First-principles data

## ordered Nb<sub>0.5</sub>Ta<sub>0.5</sub>C (P4/nmm, #129), using the HfTaC<sub>2</sub> cell parameters
revPBE results
calculated band-gap energy: 0.00 eV

## ZnTe (R3m, #160)
r2SCAN results
calculated band-gap energy: 1.86 eV
experimental value: ZnTe (phase not stated): band gap = 2.26 eV (300 K, direct; zincblende and wurtzite not distinguished)

## BeTe (F-43m, #216), under an applied pressure of 2 GPa
PBE results
calculated band-gap energy: 1.88 eV
experimental value: BeTe (zinc blende, F-43m) at ambient pressure: band gap = 2.8 eV (300 K, indirect, optical reflection)

## alpha-B<sub>6</sub>O
revPBE results
calculated band-gap energy: 1.90 eV